crystal & space group & method & remark & energy relative to the composition-weighted average of Sn$_3$GeSi$_2$N$_8$ and Zr$_3$GeSi$_2$N$_8$ in their Pm forms [meV/atom] \\
\hline
ZrSn2GeSi2N8 & Pm & MACE-MPA-0+D3(BJ) (machine-learned potential) & doubtful: the cell and its end members may not have kept one structure & 3.621 \\
Ge1 N8 Si2 Sn1 Zr2 & Pm & PET-OMat-S (machine-learned potential) & doubtful: the cell and its end members may not have kept one structure & -4.609 \\